## monoclinic Na3Bi2NpTe6 in C2/m, monoclinic
r²SCAN+rVV10 results
electron mass parallel to the a-axis: 0.64 m0
effective mass of electrons along the crystallographic b axis: 0.65 m0
m_e* (⊥ ab): 4.2 m0

## triclinic C8H5FeNO2S in P-1, triclinic
r²SCAN+rVV10 results
conduction-band effective mass at 8° from the a axis: 5.7 m0
effective electron mass at 19° to the [011] direction: 14 m0
effective electron mass at 18° to the [01−1] direction: 26 m0

## orthorhombic KLiAg2Cl4 in I222, orthorhombic
r²SCAN+rVV10 results
electron mass parallel to the a-axis: 0.36 m0
effective mass of electrons along the crystallographic b axis: 0.43 m0
electron effective mass m_e* along the c direction: 0.73 m0

## (S8)3(AsI3) in R3m
r²SCAN+rVV10 results
effective mass of electrons in the (001) plane: 33 m0
electron effective mass m_e* along the c direction: 1.6 m0

## orthorhombic Cs3Pb2Br4Cl3 in Imm2, orthorhombic
r²SCAN+rVV10 results
electron effective mass m_e* along the c direction: 0.10 m0
electron mass parallel to the a-axis: 0.97 m0

## rhombohedral FrBiO3 in R-3, rhombohedral
r²SCAN results
effective mass of electrons in the (001) plane: 0.39 m0
electron effective mass m_e* along the c direction: 0.76 m0

## triclinic LiTiV2O6 in P1, triclinic
r²SCAN+U results
effective electron mass at 14° to the [111] direction: 3.7 m0
electron effective mass at 12° from the normal to the ac plane: 4.5 m0
effective electron mass at 15° to the [10−1] direction: 9.6 m0

## trigonal Ce2H2ICl3 in P3m1, trigonal
r²SCAN+rVV10 results
effective mass of electrons in the (001) plane: 39 m0

## monoclinic Hg3(SeO4)(TeO3)2 in P2_1, monoclinic
r²SCAN+rVV10 results
electron effective mass in a direction tilted 9 degrees from the c axis: 0.74 m0
effective mass of electrons along the crystallographic b axis: 1.2 m0
CB effective mass m_e* at 9° from the a* direction: 2.0 m0

## triclinic Cs2Cu2Te3 in P-1, triclinic
r²SCAN+rVV10 results
effective electron mass at 15° to the [111] direction: 0.20 m0
CB effective mass m_e* at 26° from the a* direction: 1.8 m0
effective electron mass at 16° to the [11−1] direction: 1.8 m0

## triclinic C11H9FN2O3 in P-1, triclinic
r²SCAN+rVV10 results
conduction-band effective mass at 3° from the a axis: 4.4 m0
electron effective mass at 4° from the normal to the ac plane: 6.6 m0

## RaZrN2 in P4/nmm
r²SCAN results
effective mass of electrons in the (001) plane: 0.23 m0

## orthorhombic AgInHfS4 in Imma, orthorhombic
r²SCAN results
effective mass of electrons along the crystallographic b axis: 0.34 m0
electron effective mass m_e* along the c direction: 0.42 m0
electron mass parallel to the a-axis: 0.50 m0

## monoclinic RbMn2Br6 in C2/m, monoclinic
r²SCAN+U+rVV10 results
effective electron mass along a*: 15 m0

## C13H8CuN7S in P21/m
r²SCAN+rVV10 results
effective mass of electrons along the crystallographic b axis: 17 m0
electron effective mass m_e* along the c direction: 23 m0

## HgOsBr6 in C2/c
r²SCAN+rVV10 results
electron effective mass along a direction 3° from the reciprocal axis c*: 3.7 m0
effective mass of electrons along the crystallographic b axis: 3.9 m0
conduction-band effective mass at 3° from the a axis: 5.7 m0

## monoclinic K2Zn2O3 in C2/m, monoclinic
r²SCAN results
conduction-band effective mass at 7° from the a axis: 0.32 m0
effective mass of electrons along the crystallographic b axis: 0.33 m0
electron effective mass along a direction 7° from the reciprocal axis c*: 0.46 m0

## triclinic C11H13CrNO5S in P-1, triclinic
r²SCAN+rVV10 results
effective electron mass at 8° to the [1−10] direction: 3.3 m0
effective electron mass at 8° to the [101] direction: 29 m0
effective electron mass at 26° to the [11−1] direction: 41 m0

## monoclinic Li4MnIrO6 in C2, monoclinic
r²SCAN+U results
effective mass of electrons along the crystallographic b axis: 3.0 m0
effective electron mass at 10° to the [101] direction: 13 m0
effective electron mass at 11° to the [10−1] direction: 20 m0

## triclinic C8H16N2O12Se2V2 in P-1, triclinic
r²SCAN+rVV10 results
electron effective mass m_e* along the c direction: 28 m0

## triclinic C14H13BrO3 in P-1, triclinic
r²SCAN+rVV10 results
electron mass parallel to the a-axis: 3.7 m0
effective electron mass at 7° to the [01−1] direction: 25 m0

## monoclinic Sr2Cu2HfSe5 in C2/m, monoclinic
r²SCAN results
effective mass of electrons along the crystallographic b axis: 0.23 m0
effective electron mass at 12° to the [10−1] direction: 0.51 m0
effective electron mass at 10° to the [101] direction: 3.2 m0

## (H3O)CdCl3 in Pnma
r²SCAN+rVV10 results
effective mass of electrons along the crystallographic b axis: 0.39 m0
electron mass parallel to the a-axis: 0.48 m0
electron effective mass m_e* along the c direction: 0.51 m0

## hexagonal KLaSe2 in P6_3/mmc, hexagonal
r²SCAN+rVV10 results
effective mass of electrons in the (001) plane: 0.71 m0
electron effective mass m_e* along the c direction: 0.68 m0